Simulation summary

Formula  Space group  Case  observed  Theory  Remark  Result
GaAlO₃ (gallium aluminum oxide)  R3m, #160  -  -  PBEsol  doubtful: it includes the strain energy of another functional's geometry  E_form -2.5 eV/atom
Ge₂N₃Na  Cmc2₁, #36  uniaxial strain ε = -1.5% along [010]  -  PBE  -  calculated minimum direct band gap 2.498 eV
Si6C5Ge  P3m1  -  -  AM05  -  N(E) within ~0.4 eV of E_F 0.142 states/eV per atom
La₂FeAlO₆ (lanthanum iron aluminum oxide)  P4/mmm, #123  -  -  r²SCAN  -  N(E) within ~0.2 eV of E_F 0.094 states/eV per atom; spin polarisation near the Fermi level -35.80 %
ClHfN  R3̄m, #166  -  -  PBE+D3(BJ)  -  volume per atom 17 Å^3/atom
Ti₂NbCo₄Al₅ intermetallic  Pm, #6  -2.25% (100) biaxial strain, out-of-plane dimension fixed  -  r²SCAN  -  calculated bandgap 0.0 eV
Ce₂BiO₂ (cerium bismuth oxide)  I4/mmm, #139  -  -  PBE  -  N(E) within ~0.2 eV of E_F 2.163 states/eV per atom; spin polarisation near the Fermi level 90.37 %; max. atomic spin moment m_s 0.512 μB
ordered Hg₀.₅Zn₀.₅S₀.₅Te₀.₅  R3m, #160  -  -  LDA  -  E_form -0.4 eV/atom
ordered W₀.₅Mo₀.₅O₃  Pm, #6  -  -  PBE0@PBE  -  calculated bandgap 3.6 eV
BiNbTe2  P-3m1  -  -  PET-OMAD-S (machine-learned potential)  -  E_form -0.2 eV/atom
AuInO2  P63/mmc  -  -  PBE  -  E_form -1.0 eV/atom
Hf₃ZrTi₂N₆ (hafnium zirconium titanium nitride)  P1̄, #2  -  -  LDA  -  calculated bandgap 0.0 eV
pyrite IrO₂  -  -  -  PBE  doubtful  N(E) within ~0.4 eV of E_F 0.637 states/eV per atom
ordered Ba₀.₅Sr₀.₅TiO₃  Fm3̄m, #225  +1% (110) biaxial strain  Ba0.5Sr0.5TiO3 (alloy, Pm-3m): optical gap 3.05 eV (film, spin-coated at 5500 rpm on Si, annealed at 850 C, Tauc plot from reflectance)  WC  -  calculated bandgap 1.6 eV
ordered Cd₀.₆Hg₀.₄S₀.₄Te₀.₆  Cm, #8  -3% (001) biaxial strain  -  LDA  -  strain energy 8.681 meV per atom; mean in-plane normal stress in the tension-positive convention -1.601 GPa
MgMnSe₂ (magnesium manganese selenide)  I4₁/amd, #141  -  -  PBE  doubtful  orientationally averaged effective hole mass (harmonic average) 0.559 m_e
ordered Si₀.₅Ge₀.₅  P3̄m1, #164  +0.8% (112̄0) biaxial strain  -  GFN1-xTB (tight binding)  -  lowest zone-center optical phonon frequency (negative if imaginary) 68.97 cm^-1
ordered RuGe₀.₂₅Si₀.₇₅  Pm, #6  -  -  PET-OMat-S (machine-learned potential)  without LO-TO splitting  maximum zone-center phonon frequency (no LO-TO splitting) 395 cm^-1
ordered Al₁.₅Ga₀.₅O₃  R3̄, #148  +2% (0001) biaxial strain, out-of-plane dimension fixed  -  PET-MAD-S 1.6 (machine-learned potential)  -  strain energy 12.73 meV per atom; mean in-plane normal stress in the tension-positive convention 11.11 GPa
c-S₂Ti  -  +0.75% (001) biaxial strain  -  PET-OMAD-S+D3(BJ) (machine-learned potential)  -  strain energy 0.516 meV per atom; mean in-plane normal stress in the tension-positive convention 0.626 GPa
CHfNZr  R3m, #160  -2.4% (0001) biaxial strain, out-of-plane dimension fixed  -  PBE  -  N(E) within ~0.2 eV of E_F 0.231 states/eV per atom; ⟨v_F⟩ 8.798 10⁵ m/s
CaMnBiBr (calcium manganese bismuth bromide)  Pmm2, #25  -  -  PBEsol  not the ground state  volume per atom 29 Å^3/atom
AuCu3-type In₃Sc  Pm3̄m, #221  -  -  PBE  doubtful  ⟨v_F⟩ 6.092 10⁵ m/s
CoNi2Cu  P2/m  -  -  PBE  -  N(E) within ~0.2 eV of E_F 1.268 states/eV per atom; ⟨v_F⟩ 2.447 10⁵ m/s; spin polarisation near the Fermi level -71.78 %; max. atomic spin moment m_s 1.663 μB